Calculated properties

Ti3Pt2Al [P4/mmm]
functional: PET-OMat-S (machine-learned potential)
remark: without LO-TO splitting
highest optical phonon frequency at Γ: 309 1/cm